DFT results

When CoTi2Si [F-43m, no. 216] is calculated with LDA, the elastic constant C12 is 144.7 GPa, the elastic constant C44 is 50.02 GPa, the largest spin moment on one atom is 1.298 μB, the Poisson's ratio (Hill average) is 0.371, the longitudinal speed of sound in a polycrystal is 6.412 km/s and the transverse speed of sound in a polycrystal is 2.900 km/s.